Computed values

GaN (P63mc) with Sn on 6.25% of the N sites (2.7×10²¹ cm⁻³), periodic array of neutral dopants, at the undoped r2SCAN lattice, no spin-orbit coupling by TASK on r²SCAN geometries (remark: not checked against measurements) → theoretical mean energy of the third-lowest minority-spin impurity band in the gap (above the valence band edge) 2.71 eV, theoretical bottom of the third-lowest minority-spin impurity band in the gap (above the valence band edge) 1.81 eV, theoretical top of the third-lowest minority-spin impurity band in the gap (above the valence band edge) 3.42 eV, filling of the third-lowest minority-spin impurity band in the gap 40 %, share on Sn of the third-lowest minority-spin impurity band in the gap 37 %, share on Sn's neighbors of the third-lowest minority-spin impurity band in the gap 28 %
4H polytype of SiC (P6₃mc) with thallium substituted for 2.78% of its carbon atoms (1.3×10²¹ dopants per cm³), ordered neutral h-site dopants, 4 Si neighbors, undoped-host lattice (r2SCAN), site sym. 3m, w/o SOC by r²SCAN (remark: not checked against measurements; another form is close in energy, and other methods may prefer it) → theoretical mean energy of the third-lowest minority-spin impurity band in the gap (above the valence band edge) 2.10 eV, theoretical bottom of the third-lowest minority-spin impurity band in the gap (above the valence band edge) 1.69 eV, theoretical top of the third-lowest minority-spin impurity band in the gap (above the valence band edge) 2.40 eV, filling of the third-lowest minority-spin impurity band in the gap 39 %, share on Tl of the third-lowest minority-spin impurity band in the gap 30 %, share on Tl's neighbors of the third-lowest minority-spin impurity band in the gap 25 %